rVV10 predicts that Mn₂AsBr (P3m1, trigonal) (external pressure of 2 GPa) has a magnetic moment per atom of 0.00 μ_B/atom.

PBE0@PBE gives Al3AsSb2 (P3m1) (-3% biaxial strain in the (10-10) plane, other dimensions held) a computed Eg of 1.75 eV.

SCAN gives ZrPtNi2Si4 (Pm) (remark: doubtful: it includes the strain energy of another functional's geometry) an E_form of -0.59 eV per atom.

DFT (PBE) gives cubic perovskite CsHgF₃ (Pm3̄m, cubic) ((001) plane strained biaxially by +2%, remaining dimensions unchanged) a computed Eg^dir of 2.146 eV.